First-principles data

[rev-vdW-DF2] Si₂H₆* + Cl* → SiH₃SiH₂* + HCl* on Mo(110) predosed to 5.3 Cl per nm², simulation cell of 1.12 nm² in the surface plane (remark: not checked against measurements; an adsorbate has partly split; it may split as it lands; the layer rearranges into a higher form than its reference, and a lower one may exist; an adsorbed state may be short-lived): reaction energy with each species adsorbed separately = 1.95 eV
[r²SCAN+rVV10//rev-vdW-DF2] reaction Ru(C6H6)(chd)* → Ru(cyclo[CH2CHCHCHCHCH])(C6H6)* + H* on Ru(0001), chd: 1,3-cyclohexadiene (remark: this method puts whole depositions too far uphill): reaction energy with each species adsorbed separately = -2.85 eV